| formula | space group | system | functional | remark | result | expt. |
|---|---|---|---|---|---|---|
| Co3Ni2Pt | P4/mmm | - | BEEF-vdW | without LO-TO splitting | highest Γ-point phonon frequency 251 cm⁻¹ | - |
| K2LiAs | R3m | - | DFT (PBEsol) | - | lowest ω_opt(Γ) (< 0 if imaginary) 101.6 cm⁻¹ | - |
| theta-TaN | P-6m2 | +0.75% isotropic strain within the (10-10) plane | r2SCAN+SOC | - | calculated VBM–CBM gap 0.00 eV | unstrained TaN (ε, hexagonal, P-62m): band gap = 0 eV (a metal, no gap) |
| Sn2PtS3Se3 | P3m1 | - | HSE06 hybrid DFT | - | calculated E_g^dir 1.955 eV | - |
| Ni8PdCo3 | C2/m | - | HSE06 hybrid DFT | doubtful: the cell isn't fully relaxed | total magnetic moment per atom 1.13 μB per atom | - |
| TaZrSeTe3 | P3m1 | - | HSE06+D3(BJ) | without LO-TO splitting | highest Γ-point phonon frequency 279 cm⁻¹ | - |
| ZrAg2Cl6 | R-3 | biaxially strained by +2% in the (0001) plane, cell otherwise fixed | M08-SO | - | calculated E_g^dir 7.166 eV | - |
| RhTiAs | F-43m | +2% [111] uniaxial strain | MACE-MPA-0 (machine-learned potential) | - | strain energy E_s 2.708 meV per atom; longitudinal stress in uniaxial tension (+) or compression (−) 2.519 GPa | - |
| Zr3NbC4 | Pmmm | in the unit cell of NbTi3C4 | HSE06 hybrid DFT | - | mean density of states in a window of roughly ±0.2 eV centred on E_F 0.164 states/eV per atom | - |
| CaHe2TiF6 | Fm-3m | - | LDA (VWN) | - | calculated E_g^dir 4.809 eV | - |
| Ga3AlO4 | C2 | - | DFT (PBEsol) | - | lowest ω_opt(Γ) (< 0 if imaginary) 98.03 cm⁻¹; ⟨ε_∞⟩ 4.685; direction-averaged n(0) 2.165 | - |
| MnCaF6 | R-3 | -4.5% [0001] uniaxial strain | r2SCAN meta-GGA | doubtful: two programs disagree under PBEsol | lowest ω_opt(Γ) (< 0 if imaginary) 100.1 cm⁻¹ | - |
| Al4NAs2Bi | I-4 | - | HSE06 hybrid DFT | - | cell volume per atom 20.6 Å³ per atom | - |
| Rb2SeBr4 | I4/mmm | +1% isotropic strain within the (110) plane | SG4 | - | calculated E_g^dir 1.971 eV | - |
| K2MnCl4Br2 | I4/mmm | - | EV93 | - | maximum site-projected spin moment 3.019 μ_B | - |
| AgPdYCa | F-43m | - | r2SCAN meta-GGA | - | λ 0.323; electron mean free path (EMFP) at 300 K 9.386 nm | - |
| AlIn4As4Sb | R3m | sheared by +0.75% between the [1-100] and [11-20] axes | DFT (PBEsol) | - | lowest ω_opt(Γ) (< 0 if imaginary) 30.12 cm⁻¹ | - |
| Sn2FeNi9 | Immm | - | DFT-LDA | doubtful: it includes the strain energy of another functional's geometry | ΔE_mix vs. I4/mmm Ni3Sn and I4/mmm Ni3Fe 25.33 meV per atom | - |
| CaAg2GeCl6 | R3 | - | HSE06 hybrid DFT | - | calculated VBM–CBM gap 4.51 eV | - |
| SrRu2O6 | P-31m | - | PET-OMAD-S (machine-learned potential) | - | lowest ω_opt(Γ) (< 0 if imaginary) 126.0 cm⁻¹ | - |
| WMoO5 | Amm2 | - | PET-MAD-S 1.6 (machine-learned potential) | - | bulk modulus K 219 GPa | - |
| ZrRb2F6 | Fm-3m | - | RS-DDH | - | calculated VBM–CBM gap 12.24 eV | - |
| NbHf2TiC4 | Pmm2 | - | r2SCAN meta-GGA | - | λ 0.452; electron mean free path (EMFP) at 300 K 7.685 nm | - |
| K2NiF4-type MgRb2F4 | - | +1% [100] uniaxial strain | MACE-MPA-0 (machine-learned potential) | without LO-TO splitting | highest Γ-point phonon frequency 406 cm⁻¹ | - |
| Cd3ZnS3Se | R3m | - | Stillinger-Weber (force field) | - | second-order elastic constant C44 36.62 GPa; Voigt-Reuss-Hill Poisson ratio ν_VRH 0.253; speed of sound (longitudinal, polycrystalline) 4.845 km/s; speed of sound (shear waves, polycrystal) 2.787 km/s; Debye temperature Θ_D from the average sound velocity 318.4 K | - |
| TlLi2PO4 | I-42m | - | mBJ | - | m_h* (harmonic average over directions) 1.112 m_0 | - |
| KTaO3 | Pm-3m | -2.4% uniaxial strain along [001] | r2SCAN meta-GGA | - | strain energy E_s 10.87 meV per atom; longitudinal stress in uniaxial tension (+) or compression (−) -11.83 GPa | - |
| BaSrOsH6 | F-43m | - | HISS | - | calculated VBM–CBM gap 3.89 eV | - |
| rock-salt ZnO | Fm-3m | +1.5% biaxial strain in the (110) plane | HSE06 hybrid DFT | - | calculated E_g^dir 3.484 eV | unstrained ZnO (P63mc): band gap = 3.4 eV (298 K) |
| V3Si2Ge4 | C2 | - | r2SCAN meta-GGA | - | mean density of states in a window of roughly ±0.4 eV centred on E_F 0.470 states/eV per atom; maximum phonon frequency at Γ (simulation cell) 358.3 cm⁻¹; ΔE_mix vs. P6222 VGe2 and P6222 VSi2 29.47 meV per atom | - |
| Ca6Se4S | C2 | - | DFT-LDA | doubtful: it includes the strain energy of another functional's geometry | ΔE_mix vs. C2/m Ca6S5 and C2/m Ca6Se5 4.487 meV per atom | - |
| AlV4MgC2 | P-6m2 | - | SOGGA | - | cell volume per atom 12.3 Å³ per atom | - |